| Formula | Functional | Remark | ΔE for moving the solute from its most stable bulk Ir site to the segregation site (negative = downhill) [eV] |
|---|---|---|---|
| Ti diffusion along the Σ5 (210)[001] symmetric tilt grain boundary in fcc Ir | RPBE | the same calculation in r2SCAN missed its lab check | -0.11 |